First-principles data

Al2Ru3Mo (P4/mmm)
functional: DFT (r2SCAN)
volume: 13.8 Å³/atom